Relaxed structures from a DFT study of these cases:
- an O vacancy with added N near the interface of orthorhombic Hf0.5Zr0.5O2(100) on amorphous Al2O3
- an O vacancy near the interface of orthorhombic Hf0.5Zr0.5O2(100) on amorphous Al2O3

They can include metastable forms and reference structures, such as a clean host or a free molecule. Learned potentials proposed many of the starting structures, and made any amorphous part.

A periodic cell (Al54Hf25NO180Zr25, charge +1), relaxed in r2SCAN:
285
Lattice="11.3069 0 0 0.0483 11.343 0 0 0 24.4208" pbc="T T T"
O 6.199 1.586 0.097
O 7.1 3.964 0.078
O 3.619 8.186 0.105
O 7.508 8.697 0.101
O 4.481 10.77 0.088
O 1.391 3.405 0.171
O 4.682 4.477 0.213
O 8.616 6.124 0.152
O 10.071 10.087 0.372
O 8.93 2.172 0.451
O 11.121 6.448 0.511
O 1.797 10.988 0.525
Zr 6.412 11.091 0.932
Zr 4.136 6.388 1.04
Zr 1.903 1.643 1.141
Zr 8.859 4.27 1.144
Zr 11.087 8.322 1.213
Hf 1.071 5.069 1.412
Hf 9.859 0.624 1.535
Hf 5.535 3.043 1.453
Hf 7.534 7.225 1.489
Hf 3.238 9.736 1.452
O 3.779 1.821 1.805
O 8.159 10.948 1.957
O 10.644 4.029 2.057
O 1.532 8.603 2.056
O 5.916 6.178 2.217
O 9.429 7.934 2.41
O 0.397 1.147 2.494
O 2.786 5.649 2.524
O 5.072 10.224 2.472
O 7.299 3.423 2.57
O 6.059 1.221 2.696
O 3.85 8.009 2.724
O 1.62 3.404 2.784
O 8.358 5.685 2.787
O 10.559 10.29 2.849
O 0.358 6.409 3.095
O 7.076 8.55 3.097
O 2.628 10.951 3.117
O 9.374 1.773 3.198
O 4.863 3.945 3.213
Zr 4.334 0.663 3.709
Zr 8.784 9.678 3.69
Zr 11.128 2.909 3.774
Zr 2.097 7.446 3.775
Zr 6.572 5.148 3.854
Hf 7.54 1.868 4.063
Hf 3.056 4.104 4.104
Hf 9.864 6.395 4.062
Hf 5.306 8.68 4.075
Hf 0.787 10.916 4.087
O 3.15 2.038 4.624
O 0.92 8.877 4.637
O 7.696 11.137 4.615
O 9.981 4.361 4.653
O 5.416 6.636 4.686
O 0.129 1.299 5.131
O 2.391 5.846 5.126
O 9.193 8.121 5.087
O 4.667 10.417 5.129
O 6.918 3.558 5.193
O 5.781 1.333 5.355
O 1.284 3.577 5.403
O 8.073 5.86 5.377
O 3.527 8.158 5.372
O 10.346 10.397 5.424
O 8.826 2.052 5.819
O 4.321 4.314 5.838
O 11.104 6.592 5.809
O 6.597 8.875 5.798
O 2.061 11.101 5.842
Zr 1.929 1.813 6.399
Zr 8.727 4.115 6.401
Zr 4.205 6.395 6.391
Zr 10.985 8.658 6.384
Zr 6.495 10.934 6.368
Hf 9.967 0.646 6.71
Hf 5.48 2.906 6.727
Hf 0.943 5.172 6.712
Hf 7.744 7.454 6.698
Hf 3.245 9.727 6.734
O 6.062 6.287 7.241
O 3.775 1.732 7.288
O 10.56 4.021 7.299
O 1.51 8.621 7.296
O 8.308 10.836 7.283
O 0.439 1.132 7.745
O 2.707 5.687 7.711
O 7.241 3.451 7.775
O 9.502 7.983 7.766
O 5.038 10.233 7.822
O 6.151 1.183 8.003
O 1.586 3.416 8.042
O 8.431 5.709 8.002
O 3.88 7.983 7.981
O 10.63 10.23 8.032
O 7.141 8.543 8.445
O 9.382 1.814 8.467
O 4.879 4.013 8.483
O 0.342 6.322 8.461
O 2.676 10.814 8.53
Zr 4.392 0.631 9.028
Zr 11.073 2.917 9.038
Zr 6.594 5.217 9.01
Zr 2.095 7.416 8.985
Zr 8.824 9.746 9.054
Hf 3.071 4.048 9.341
Hf 0.798 10.837 9.288
Hf 7.574 1.94 9.386
Hf 9.846 6.451 9.353
Hf 5.349 8.644 9.379
O 5.332 6.598 9.818
O 3.161 1.996 9.896
O 0.884 8.814 9.933
O 7.755 11.24 9.929
O 10.038 4.44 10.006
O 2.391 5.765 10.23
O 0.151 1.222 10.302
O 6.994 3.667 10.376
O 9.25 8.175 10.448
O 5.748 1.431 10.649
O 8.014 5.99 10.569
O 3.484 8.117 10.643
O 4.701 10.414 10.583
O 1.27 3.514 10.71
O 10.339 10.453 10.66
O 6.704 8.938 10.967
O 8.883 2.125 11.132
O 4.291 4.255 11.201
O 11.056 6.665 11.246
O 2.03 10.913 11.24
Zr 1.884 1.6 11.487
Zr 4.069 6.293 11.59
Zr 11.028 8.762 11.648
Zr 8.597 4.273 11.671
Zr 6.582 10.973 11.676
Hf 0.775 5.086 11.893
Hf 7.768 7.522 11.968
Hf 10.034 0.761 12.054
Hf 3.372 9.596 12.065
Hf 5.343 2.785 12.219
O 5.889 6.669 12.381
O 8.496 10.867 12.65
O 3.406 1.98 12.721
O 10.422 4.162 12.676
O 2.315 6.018 12.704
O 1.476 8.633 12.819
O 0.428 1.664 12.915
O 7.124 3.437 12.992
O 6.008 1.007 13.151
O 8.304 5.844 13.154
O 9.456 8.214 13.218
O 10.964 10.365 13.299
O 3.84 7.781 13.369
N 5.814 9.885 13.484
O 6.791 8.704 13.582
O 1.366 3.924 13.849
O 9.481 1.961 13.852
Al 10.988 2.998 13.944
O 3.039 10.403 13.908
Al 5.51 7.502 14.001
Al 9.279 9.905 14.024
Al 2.862 2.901 14.139
O 4.407 3.765 14.106
Al 2.12 7.184 14.066
Al 1.29 9.922 14.245
Al 7.945 2.638 14.324
O 0.289 6.418 14.489
Al 6.475 0.084 14.669
Al 7.715 5.593 14.795
O 5.953 5.927 14.835
Al 10.112 7.365 14.762
Al 4.342 9.862 15.097
Al 4.451 5.062 15.25
O 8.056 10.502 15.201
O 2.785 5.809 15.299
O 1.726 8.433 15.311
O 7.084 1.611 15.379
O 8.174 4.022 15.417
Al 0.985 4.984 15.401
O 2.287 2.172 15.532
O 10.249 9.014 15.459
O 10.852 3.85 15.596
O 5.193 8.297 15.579
O 8.845 6.613 15.728
O 0.873 10.98 15.662
O 5.222 11.231 15.853
Al 1.684 0.955 16.531
O 3.311 9.943 16.571
Al 9.425 3.871 16.7
Al 11.153 9.951 16.662
Al 8.302 10.219 16.929
O 4.42 4.806 16.989
Al 2.324 8.616 16.99
Al 7.358 1.862 17.077
Al 6.118 8.07 17.08
O 1.209 5.227 17.224
O 9.111 2.217 17.286
O 7.863 8.568 17.329
O 6.66 6.375 17.45
O 9.89 10.811 17.483
Al 4.414 11.024 17.499
Al 2.949 5.622 17.568
O 7.353 0.196 17.712
O 6.498 3.154 17.729
Al 8.576 6.84 17.682
O 2.853 0.695 17.838
O 0.478 1.347 17.781
O 3.17 7.34 17.806
Al 5.962 4.762 17.897
O 0.844 9.152 17.867
O 9.066 5.038 17.974
O 5.38 9.391 17.961
O 10.362 7.157 18.234
Al 10.114 1.107 18.291
Al 0.226 5.844 18.583
O 5.121 0.326 18.99
Al 1.682 1.084 19.174
Al 0.085 8.315 19.316
Al 6.937 0.092 19.426
O 3.149 5.327 19.359
O 1.247 6.969 19.489
Al 5.046 9.183 19.643
O 5.897 4.862 19.657
O 8.017 6.771 19.702
O 10.232 2.135 19.785
O 1.713 2.837 19.759
O 10.888 4.744 19.796
Al 3.091 7.224 19.802
O 8.858 0.185 19.935
O 5.038 7.44 19.876
O 3.268 9.175 19.875
Al 9.079 5.118 19.969
O 0.561 11.181 19.987
O 9.858 8.884 20.139
O 8.14 3.695 20.321
Al 3.09 3.857 20.284
Al 6.34 6.394 20.321
Al 4.476 1.06 20.438
O 6.861 1.606 20.352
O 4.485 2.813 20.366
Al 0.121 3.207 20.42
O 6.458 10.024 20.354
O 2.8 0.522 20.492
Al 6.308 3.341 20.532
Al 8.638 1.977 20.626
Al 2.082 10.229 20.746
Al 10.285 10.575 20.655
O 0.851 8.926 20.973
Al 8.922 7.687 21.138
O 9.33 5.987 21.575
O 3.058 7.164 21.811
O 5.019 0.293 21.966
O 2.542 4.292 21.96
O 7.756 8.693 22.033
O 0.238 2.768 22.131
O 6.431 6.223 22.066
Al 6.337 10.306 22.101
O 6.271 3.486 22.32
O 8.768 2.045 22.391
O 0.476 6.351 22.441
Al 0.283 8.11 22.413
O 2.788 10.103 22.424
O 10.301 10.568 22.404
O 5.306 8.894 22.533
Al 2.135 5.9 22.645
Al 3.603 8.56 22.798
Al 1.808 2.983 22.93
O 9.879 7.987 22.911
Al 3.654 0.145 23.099
Al 6.591 7.765 23.088
Al 10.065 6.002 23.293
O 2.737 1.597 23.396
Al 7.355 2.466 23.447
Al 10.2 2.473 23.405
Al 6.055 4.962 23.406
Al 8.849 9.581 23.401
O 7.449 10.88 23.375
O 10.03 4.224 23.775
O 0.819 8.943 23.832
Al 0.247 10.684 23.817
O 11.136 1.107 24.239
O 5.914 6.68 24.317
O 2.408 5.84 24.378

A periodic cell (Al54Hf25NO180Zr25, net moment 1 μB), relaxed in r2SCAN:
285
Lattice="11.3069 0 0 0.0483 11.343 0 0 0 24.4208" pbc="T T T"
O 6.199 1.593 0.093
O 7.106 3.969 0.073
O 3.621 8.188 0.108
O 7.523 8.687 0.093
O 4.485 10.772 0.087
O 1.391 3.406 0.163
O 4.685 4.481 0.21
O 8.622 6.123 0.156
O 10.077 10.081 0.375
O 8.932 2.174 0.453
O 11.125 6.448 0.507
O 1.803 10.991 0.521
Zr 6.413 11.106 0.941
Zr 4.141 6.394 1.043
Zr 1.908 1.649 1.141
Zr 8.862 4.271 1.152
Zr 11.095 8.317 1.222
Hf 1.078 5.073 1.413
Hf 9.865 0.626 1.541
Hf 5.541 3.053 1.455
Hf 7.543 7.23 1.495
Hf 3.246 9.743 1.458
O 3.784 1.829 1.796
O 8.163 10.955 1.951
O 10.652 4.035 2.051
O 1.541 8.612 2.054
O 5.924 6.181 2.211
O 9.435 7.942 2.415
O 0.406 1.156 2.496
O 2.791 5.659 2.522
O 5.08 10.236 2.472
O 7.307 3.431 2.566
O 6.064 1.232 2.694
O 3.859 8.02 2.724
O 1.628 3.413 2.777
O 8.365 5.693 2.79
O 10.562 10.304 2.854
O 0.362 6.426 3.086
O 7.083 8.558 3.094
O 2.635 10.961 3.116
O 9.383 1.784 3.193
O 4.868 3.956 3.206
Zr 4.341 0.674 3.719
Zr 8.79 9.688 3.702
Zr 11.137 2.92 3.779
Zr 2.103 7.462 3.783
Zr 6.579 5.162 3.861
Hf 7.551 1.877 4.068
Hf 3.063 4.118 4.105
Hf 9.872 6.41 4.073
Hf 5.314 8.694 4.083
Hf 0.794 10.932 4.098
O 3.158 2.053 4.615
O 9.988 4.374 4.644
O 0.926 8.894 4.633
O 7.701 11.147 4.607
O 5.423 6.65 4.677
O 0.137 1.317 5.138
O 2.398 5.862 5.12
O 9.201 8.139 5.093
O 4.675 10.432 5.13
O 6.925 3.57 5.184
O 5.793 1.345 5.351
O 1.293 3.595 5.392
O 8.082 5.874 5.38
O 3.54 8.172 5.37
O 10.356 10.417 5.425
O 8.833 2.06 5.812
O 4.333 4.332 5.823
O 11.113 6.613 5.806
O 6.61 8.889 5.794
O 2.063 11.115 5.846
Zr 1.937 1.835 6.409
Zr 8.731 4.123 6.406
Zr 4.215 6.414 6.397
Zr 10.997 8.688 6.402
Zr 6.507 10.949 6.381
Hf 9.984 0.66 6.733
Hf 5.487 2.921 6.728
Hf 0.954 5.193 6.711
Hf 7.758 7.475 6.712
Hf 3.251 9.743 6.749
O 6.073 6.316 7.232
O 3.784 1.744 7.274
O 10.569 4.04 7.282
O 1.526 8.611 7.28
O 8.322 10.846 7.279
O 2.716 5.714 7.702
O 0.453 1.177 7.765
O 7.244 3.472 7.762
O 9.524 8.003 7.774
O 5.06 10.241 7.816
O 6.156 1.199 8.001
O 1.61 3.442 8.016
O 8.439 5.73 8
O 3.891 8 7.983
O 10.658 10.275 8.038
O 9.371 1.843 8.453
O 4.888 4.059 8.452
O 0.346 6.317 8.463
O 7.156 8.553 8.453
O 2.7 10.808 8.53
Zr 4.395 0.642 9.035
Zr 11.085 2.936 9.022
Zr 6.602 5.237 9.008
Zr 2.097 7.436 8.99
Zr 8.872 9.761 9.063
Hf 3.092 4.077 9.33
Hf 7.578 1.944 9.399
Hf 9.853 6.448 9.367
Hf 5.36 8.66 9.384
Hf 0.836 10.898 9.377
O 5.338 6.616 9.816
O 3.268 2.076 9.893
O 0.88 8.806 9.93
O 7.764 11.233 9.924
O 10.011 4.432 9.994
O 2.395 5.783 10.231
O 11.274 1.268 10.358
O 6.983 3.685 10.35
O 9.25 8.171 10.456
O 1.257 3.529 10.646
O 8.011 5.994 10.575
O 3.481 8.126 10.645
O 4.687 10.431 10.594
O 5.776 1.421 10.652
O 10.334 10.432 10.676
O 6.693 8.94 10.982
O 8.794 2.122 11.171
O 4.302 4.285 11.195
O 11.058 6.652 11.248
O 1.952 10.835 11.309
Zr 1.838 1.592 11.375
Zr 4.064 6.308 11.594
Zr 8.569 4.259 11.675
Zr 11.041 8.756 11.65
Zr 6.595 10.974 11.682
Hf 0.778 5.07 11.882
Hf 7.769 7.525 11.972
Hf 10.027 0.773 12.061
Hf 3.354 9.604 12.068
Hf 5.295 2.766 12.2
O 5.889 6.677 12.384
O 3.408 1.941 12.665
O 10.416 4.157 12.654
O 2.312 6.001 12.713
O 8.486 10.841 12.655
O 0.401 1.648 12.922
O 1.462 8.593 12.851
O 7.071 3.464 12.994
O 6.032 1.01 13.16
O 8.301 5.842 13.159
O 9.456 8.201 13.226
O 10.957 10.349 13.316
O 3.832 7.768 13.384
N 5.82 9.882 13.503
O 6.796 8.697 13.604
O 9.441 1.982 13.848
O 1.35 3.913 13.842
Al 10.97 2.986 13.922
O 3.035 10.383 13.929
Al 5.504 7.494 14.003
Al 9.275 9.893 14.024
Al 2.828 2.845 14.073
O 4.365 3.737 14.085
Al 2.105 7.177 14.068
Al 1.283 9.911 14.246
Al 7.893 2.636 14.307
O 0.279 6.406 14.502
Al 6.478 0.074 14.671
Al 7.693 5.583 14.786
O 5.93 5.908 14.831
Al 10.101 7.351 14.763
Al 4.348 9.85 15.097
Al 4.43 5.026 15.232
O 8.065 10.505 15.213
O 2.773 5.793 15.319
O 1.712 8.42 15.328
O 7.068 1.607 15.393
O 8.14 4.015 15.418
Al 0.976 4.964 15.391
O 2.295 2.144 15.502
O 10.231 8.995 15.482
O 10.836 3.843 15.583
O 5.194 8.284 15.587
O 8.831 6.596 15.731
O 0.871 10.961 15.674
O 5.228 11.217 15.862
Al 1.698 0.94 16.514
O 3.316 9.928 16.579
Al 9.409 3.874 16.677
Al 11.153 9.928 16.667
Al 8.312 10.213 16.934
O 4.42 4.784 16.979
Al 2.322 8.607 16.993
Al 7.355 1.854 17.084
Al 6.122 8.063 17.08
O 1.198 5.203 17.224
O 9.111 2.218 17.268
O 7.867 8.562 17.336
Al 2.942 5.609 17.536
O 6.656 6.367 17.453
O 9.902 10.811 17.499
Al 4.419 11.011 17.499
O 7.37 0.19 17.728
Al 8.573 6.827 17.677
O 2.859 0.686 17.831
O 0.498 1.36 17.767
O 6.5 3.141 17.755
O 3.161 7.324 17.808
Al 5.957 4.752 17.892
O 0.844 9.137 17.879
O 9.056 5.026 17.97
O 5.385 9.379 17.967
Al 10.138 1.126 18.244
O 10.36 7.138 18.239
Al 0.224 5.823 18.583
O 5.125 0.319 18.987
Al 1.691 1.072 19.166
O 3.145 5.31 19.341
Al 0.086 8.297 19.321
Al 6.939 0.075 19.439
O 1.241 6.947 19.497
Al 5.039 9.169 19.644
O 5.896 4.857 19.656
O 8.016 6.762 19.702
O 10.22 2.096 19.773
O 1.707 2.819 19.762
O 10.879 4.716 19.789
Al 3.088 7.204 19.791
O 5.032 7.426 19.877
O 3.261 9.16 19.87
O 8.817 0.151 20
Al 9.074 5.104 19.965
O 0.564 11.173 19.984
O 9.862 8.873 20.139
O 8.143 3.675 20.318
Al 3.081 3.848 20.276
Al 6.34 6.388 20.319
Al 4.485 1.054 20.436
O 6.842 1.598 20.358
O 4.479 2.807 20.364
Al 0.107 3.177 20.411
O 6.439 10.012 20.362
O 2.808 0.509 20.483
Al 6.305 3.335 20.526
Al 8.626 1.949 20.63
Al 2.082 10.219 20.742
Al 10.281 10.568 20.655
O 0.854 8.914 20.973
Al 8.924 7.678 21.138
O 9.333 5.976 21.57
O 3.062 7.155 21.811
O 5.018 0.291 21.971
O 2.534 4.286 21.953
O 7.759 8.69 22.029
O 0.228 2.755 22.125
O 6.438 6.222 22.064
Al 6.335 10.303 22.108
O 6.269 3.489 22.315
O 8.764 2.042 22.394
O 0.478 6.346 22.441
Al 0.285 8.106 22.416
O 2.791 10.095 22.421
O 10.314 10.559 22.406
O 5.308 8.888 22.539
Al 2.136 5.894 22.645
Al 3.605 8.552 22.799
Al 1.8 2.977 22.923
O 9.88 7.979 22.904
Al 3.65 0.141 23.1
Al 6.598 7.763 23.088
Al 10.066 5.997 23.293
O 2.733 1.594 23.386
Al 7.353 2.474 23.445
Al 10.194 2.47 23.41
Al 6.055 4.965 23.406
Al 8.853 9.577 23.402
O 7.449 10.875 23.379
O 10.031 4.221 23.773
O 0.823 8.937 23.835
Al 0.251 10.68 23.822
O 11.135 1.104 24.24
O 5.915 6.68 24.313
O 2.414 5.84 24.376

A periodic cell (Al54Hf25NO180Zr25, charge +5), relaxed in r2SCAN:
285
Lattice="11.3069 0 0 0.0483 11.343 0 0 0 24.4208" pbc="T T T"
O 6.208 1.596 0.089
O 7.119 3.979 0.087
O 3.645 8.198 0.099
O 7.557 8.712 0.086
O 4.524 10.772 0.086
O 1.408 3.425 0.17
O 4.705 4.502 0.214
O 8.639 6.139 0.15
O 8.944 2.18 0.443
O 10.09 10.109 0.355
O 11.143 6.484 0.503
O 1.831 11.01 0.516
Zr 6.433 11.104 0.933
Zr 4.155 6.399 1.04
Zr 1.918 1.661 1.135
Zr 8.876 4.277 1.141
Zr 11.101 8.358 1.236
Hf 5.543 3.049 1.439
Hf 1.082 5.086 1.396
Hf 3.254 9.743 1.441
Hf 9.871 0.634 1.517
Hf 7.551 7.233 1.486
O 3.797 1.82 1.806
O 8.184 10.948 1.965
O 10.66 4.047 2.06
O 1.551 8.62 2.072
O 5.925 6.202 2.23
O 9.439 7.932 2.418
O 0.404 1.144 2.48
O 2.79 5.653 2.52
O 5.084 10.221 2.467
O 7.309 3.421 2.562
O 6.076 1.212 2.679
O 3.862 8.005 2.727
O 1.635 3.394 2.765
O 8.368 5.686 2.779
O 10.589 10.262 2.821
O 0.366 6.419 3.098
O 7.093 8.555 3.1
O 2.639 10.953 3.11
O 9.386 1.772 3.187
O 4.873 3.949 3.206
Zr 4.345 0.653 3.679
Zr 11.14 2.9 3.744
Zr 8.805 9.672 3.673
Zr 6.588 5.135 3.832
Zr 2.106 7.437 3.764
Hf 7.55 1.855 4.031
Hf 9.869 6.39 4.048
Hf 3.061 4.098 4.072
Hf 5.32 8.662 4.058
Hf 0.799 10.902 4.054
O 3.165 2.034 4.617
O 9.985 4.352 4.646
O 7.705 11.12 4.624
O 5.445 6.621 4.716
O 0.937 8.87 4.657
O 0.137 1.278 5.113
O 2.401 5.83 5.128
O 9.196 8.103 5.096
O 4.673 10.393 5.112
O 6.922 3.535 5.171
O 5.777 1.313 5.334
O 1.279 3.567 5.376
O 8.064 5.844 5.38
O 3.538 8.129 5.383
O 10.333 10.376 5.398
O 8.835 2.03 5.8
O 4.322 4.302 5.836
O 11.106 6.576 5.819
O 6.602 8.853 5.82
O 2.071 11.088 5.822
Zr 1.936 1.802 6.341
Zr 6.493 10.908 6.325
Zr 8.747 4.083 6.35
Zr 4.215 6.362 6.366
Zr 10.983 8.637 6.359
Hf 9.97 0.619 6.666
Hf 5.466 2.872 6.671
Hf 0.954 5.152 6.675
Hf 7.738 7.425 6.693
Hf 3.225 9.71 6.685
O 3.758 1.733 7.278
O 10.573 4.006 7.295
O 6.05 6.269 7.315
O 1.524 8.578 7.305
O 8.295 10.848 7.316
O 0.444 1.102 7.724
O 7.228 3.401 7.729
O 2.709 5.659 7.724
O 9.493 7.945 7.779
O 5.011 10.211 7.787
O 6.106 1.147 7.986
O 1.612 3.388 8.011
O 8.448 5.643 7.981
O 3.907 7.916 8.026
O 10.633 10.193 8.012
O 9.387 1.793 8.44
O 4.874 4.007 8.497
O 0.372 6.29 8.476
O 7.135 8.542 8.493
O 2.656 10.799 8.497
Zr 6.622 5.088 8.942
Zr 4.333 0.629 8.995
Zr 11.12 2.855 8.968
Zr 2.107 7.376 8.951
Zr 8.815 9.733 9.031
Hf 0.795 10.85 9.244
Hf 7.558 1.819 9.284
Hf 3.059 4.021 9.32
Hf 9.865 6.385 9.303
Hf 5.286 8.742 9.318
O 3.144 1.99 9.909
O 0.916 8.802 9.931
O 10.2 4.374 10.043
O 7.693 11.202 9.965
O 5.736 6.708 10.063
O 0.137 1.195 10.297
O 6.976 3.5 10.331
O 2.465 5.754 10.264
O 9.175 8.072 10.442
O 8.119 5.69 10.498
O 4.619 10.419 10.498
O 10.295 10.401 10.636
O 5.673 1.389 10.709
O 1.315 3.479 10.707
O 3.551 8.063 10.699
O 6.62 9.078 10.986
O 8.902 2.017 11.059
O 11.049 6.651 11.24
O 1.986 10.901 11.206
O 4.372 4.329 11.256
Hf 7.297 7.319 11.338
Zr 1.862 1.565 11.501
Zr 8.692 3.96 11.535
Zr 11.077 8.691 11.535
Zr 3.938 6.289 11.71
Zr 6.461 11.017 11.704
Hf 0.71 5.005 11.854
Hf 9.996 0.643 12.046
Hf 3.342 9.623 12.084
Hf 5.372 2.819 12.209
O 5.861 6.851 12.614
O 3.426 1.949 12.703
O 10.366 4.195 12.726
O 2.183 6.006 12.74
O 8.403 10.88 12.697
O 0.344 1.575 12.925
O 1.371 8.57 12.853
O 7.144 3.652 12.974
O 8.579 6.287 13
O 6.18 1.093 13.225
O 5.136 9.969 13.16
O 8.565 8.35 13.252
O 10.804 10.223 13.294
N 9.152 7.22 13.55
O 3.68 7.708 13.572
O 9.363 2.048 13.804
O 1.323 3.857 13.789
Al 10.939 2.952 13.936
O 2.796 10.467 13.873
Al 2.842 2.859 14.108
O 4.391 3.723 14.111
Al 5.324 7.477 14.138
Al 9.169 9.962 14.101
Al 1.956 7.129 14.168
Al 1.147 9.893 14.238
Al 7.916 2.868 14.356
Al 6.523 0.382 14.819
O 0.261 6.336 14.818
Al 4.283 10.062 14.878
O 5.77 5.927 14.959
O 7.913 10.547 15.239
Al 4.33 4.949 15.316
O 2.718 5.717 15.343
O 1.523 8.44 15.377
O 5.583 8.581 15.423
O 7.098 1.86 15.488
O 8.169 4.188 15.534
Al 1.008 4.817 15.469
O 10.143 9.076 15.523
O 2.251 2.301 15.585
O 10.847 3.73 15.621
O 0.79 11.056 15.615
O 5.098 0.033 15.742
Al 7.342 5.705 15.736
Al 10.406 7.304 15.766
O 8.708 6.759 15.877
O 3.373 9.895 16.409
Al 1.615 1.022 16.504
Al 11.135 10.066 16.691
Al 9.478 3.881 16.767
Al 2.322 8.671 16.964
Al 8.269 10.275 16.978
O 4.33 4.76 17.063
Al 6.132 8.2 17.07
Al 7.363 1.976 17.198
O 1.191 5.117 17.29
O 6.642 6.326 17.343
O 9.098 2.28 17.399
Al 4.376 11.044 17.432
O 7.834 8.634 17.479
O 9.845 10.879 17.49
Al 2.879 5.636 17.605
O 10.487 7.203 17.643
O 7.298 0.266 17.694
O 3.162 7.361 17.746
O 2.789 0.628 17.773
O 0.441 1.369 17.791
O 6.481 3.259 17.814
Al 8.6 6.942 17.83
O 0.891 9.292 17.869
O 5.324 9.46 17.919
Al 5.787 4.772 18.047
O 9.154 5.123 18.008
Al 10.095 1.135 18.375
Al 0.179 5.894 18.518
O 5.079 0.354 18.959
Al 1.669 1.099 19.153
Al 6.898 0.145 19.413
O 3.152 5.4 19.393
O 1.197 7.039 19.4
Al 0.314 8.544 19.409
Al 5.047 9.258 19.624
O 1.73 2.873 19.724
O 8.089 6.81 19.662
O 10.262 2.188 19.837
O 10.907 4.828 19.808
O 5.894 4.954 19.758
Al 3.127 7.258 19.82
O 5.106 7.502 19.791
O 8.886 0.232 19.882
O 3.269 9.198 19.854
Al 9.106 5.118 20.041
O 0.561 11.139 19.957
O 9.966 8.854 20.06
O 6.872 1.645 20.331
O 4.504 2.86 20.326
O 8.136 3.723 20.315
Al 3.094 3.892 20.288
O 6.474 10.064 20.326
Al 4.471 1.106 20.426
Al 0.161 3.275 20.43
Al 6.386 6.488 20.377
O 2.793 0.571 20.468
Al 8.651 2.017 20.641
Al 6.314 3.38 20.569
Al 10.27 10.607 20.646
Al 2.144 10.287 20.791
O 0.959 8.952 21.05
Al 9.02 7.728 21.193
O 9.329 6.006 21.598
O 3.099 7.188 21.786
O 5.036 0.327 21.938
O 2.57 4.311 21.956
O 7.799 8.732 21.997
O 0.273 2.808 22.129
O 6.496 6.272 22.09
Al 6.36 10.34 22.088
O 6.288 3.513 22.337
O 8.785 2.07 22.391
O 0.511 6.36 22.428
O 2.854 10.139 22.434
O 10.309 10.581 22.382
Al 0.343 8.112 22.459
O 5.349 8.911 22.506
Al 2.175 5.918 22.643
Al 3.651 8.583 22.802
Al 1.839 3.008 22.937
O 9.922 8.016 22.874
Al 3.707 0.185 23.123
Al 6.64 7.807 23.106
Al 10.094 6.011 23.319
O 2.775 1.627 23.396
Al 10.23 2.492 23.398
Al 6.087 4.992 23.425
Al 8.872 9.624 23.397
O 7.469 10.905 23.363
Al 7.38 2.479 23.465
O 10.058 4.238 23.781
Al 0.276 10.708 23.817
O 0.851 8.97 23.858
O 11.16 1.123 24.223
O 5.94 6.712 24.326
O 2.43 5.861 24.372
